Calculated properties

InGaZnO₄ in a low-density amorphous state at 5.53 g/cm³, O atom (bonded to 2 In and 2 Ga at 1.89 to 2.39 Å), non-defective cell, melt-quench realization 5 by LAK on r²SCAN geometries (remark: such values missed their lab check; a learned potential made the glass) -> ¹⁷O QCC (C_Q) 3.07 MHz
amorphous In-Ga-Zn oxide (In:Ga:Zn = 1:1:2), O atom (bonded to 1 In, 1 Ga and 2 Zn; 3.03 Å from the defect) at interstitial H (charge -1; as H on metal; nearest metals Zn at 1.7 Å, In at 1.9 Å, Zn at 2.7 Å, Ga at 2.9 Å and Zn at 3.4 Å) by HSE06 on r²SCAN geometries (remark: such values missed their lab check; a learned potential made the glass; usually not the lowest form at this charge; includes a lasting rearrangement of the glass) -> ¹⁷O QCC (C_Q) -4.09 MHz
amorphous In-Ga-O with In:Ga = 1:5, O atom (bonded to 3 Ga; 3.48 Å from the defect) at interstitial H (charge -1; as a hydroxyl; nearest metals Ga at 2.3 Å, Ga at 2.4 Å, In at 2.6 Å, Ga at 2.8 Å and Ga at 3.0 Å) by LAK on r²SCAN geometries (remark: such values missed their lab check; a learned potential made the glass; metals trap two of the electrons, and in HSE06 such forms are almost never as stable as charge +1) -> ¹⁷O QCC (C_Q) 5.91 MHz
a-InGaZnO (In:Ga:Zn = 1:3:2), O atom (bonded to 1 In and 2 Ga; 2.65 Å from the defect) at an O vacancy holding two H (charge 0; as two H on metals; the missing O was bonded to 1 In, 1 Ga and 2 Zn; nearest metals Zn at 1.7 Å, Ga at 1.9 Å, Zn at 2.3 Å, In at 2.4 Å and Zn at 3.5 Å) by r2SCAN (remark: such values missed their lab check; a learned potential made the glass) -> ¹⁷O QCC (C_Q) 5.25 MHz, asymmetry parameter of the nuclear quadrupole interaction 0.63
a-InGaZnO (In:Ga:Zn = 1:3:6), O atom (bonded to 1 Ga and 2 Zn; 3.14 Å from the defect) at an O vacancy (charge 0; the missing O was bonded to 1 In, 2 Ga and 1 Zn; nearest metals Ga at 1.6 Å, Ga at 1.7 Å, Zn at 1.8 Å, In at 2.8 Å and Ga at 3.2 Å) by LAK on r²SCAN geometries (remark: such values missed their lab check; a learned potential made the glass) -> ¹⁷O QCC (C_Q) 5.02 MHz
amorphous In-Ga-Zn oxide (In:Ga:Zn = 10:1:1), O atom (bonded to 3 In and 1 Ga; 3.17 Å from the defect) at an O vacancy (charge 0; the missing O was bonded to 4 In; nearest metals In at 1.7 Å, In at 2.3 Å, In at 2.6 Å, In at 2.7 Å and Ga at 3.4 Å) by LAK on r²SCAN geometries (remark: such values missed their lab check; a learned potential made the glass; it may ionize in a larger cell) -> ¹⁷O QCC (C_Q) 2.12 MHz
amorphous In-Ga-O with In:Ga = 3:1, O atom (bonded to 2 In and 1 Ga; 3.24 Å from the defect) at an O vacancy (charge +2; the missing O was bonded to 3 In; nearest metals In at 2.3 Å, In at 2.5 Å, In at 2.6 Å, In at 2.6 Å and Ga at 3.5 Å) by LAK on r²SCAN geometries (remark: such values missed their lab check; a learned potential made the glass) -> ¹⁷O QCC (C_Q) 5.12 MHz
amorphous In-Ga-O with In:Ga = 1:2, O atom (bonded to 1 In and 2 Ga; 2.55 Å from the defect) at interstitial H (charge -1; as H on metal; nearest metals Ga at 1.5 Å, In at 3.0 Å, In at 3.0 Å, Ga at 3.1 Å and Ga at 3.2 Å) by LAK on r²SCAN geometries (remark: such values missed their lab check; a learned potential made the glass; usually not the lowest form at this charge) -> ¹⁷O QCC (C_Q) 4.77 MHz
amorphous In-Ga-Zn oxide (In:Ga:Zn = 1:2:1), O atom (bonded to 2 In and 1 Ga; 3.66 Å from the defect) at interstitial H (charge -1; as H on metal; nearest metals Zn at 1.7 Å, Ga at 1.9 Å, Zn at 2.6 Å, Ga at 2.9 Å and In at 3.0 Å) by r2SCAN (remark: such values missed their lab check; a learned potential made the glass; usually not the lowest form at this charge; includes a lasting rearrangement of the glass) -> ¹⁷O QCC (C_Q) 4.96 MHz, asymmetry parameter of the nuclear quadrupole interaction 0.65
amorphous In-Ga-O with In:Ga = 1:1, O atom (bonded to 1 In and 2 Ga at 1.81 to 2.21 Å), non-defective cell, melt-quench realization 4 by r²SCAN with semicore states (remark: such values missed their lab check; a learned potential made the glass) -> ¹⁷O QCC (C_Q) 4.92 MHz
amorphous Ga-Zn oxide (Ga:Zn = 1:5), O atom (bonded to 2 Ga and 1 Zn; 2.50 Å from the defect) at interstitial H (charge -1; as a hydroxyl; nearest metals Zn at 2.4 Å, Zn at 2.4 Å, Zn at 2.4 Å, Ga at 2.9 Å and Zn at 2.9 Å) by r2SCAN (remark: such values missed their lab check; a learned potential made the glass; metals trap two of the electrons, and in HSE06 such forms are almost never as stable as charge +1) -> ¹⁷O QCC (C_Q) 5.12 MHz, asymmetry parameter of the nuclear quadrupole interaction 0.70
a-Ga₂O₃, O atom (bonded to 3 Ga; 2.96 Å from the defect) at an O vacancy (charge +2; the missing O was bonded to 3 Ga; nearest metals Ga at 2.0 Å, Ga at 2.1 Å, Ga at 2.7 Å, Ga at 3.0 Å and Ga at 3.0 Å) by HSE06 on r²SCAN geometries (remark: such values missed their lab check; a learned potential made the glass) -> ¹⁷O QCC (C_Q) 6.83 MHz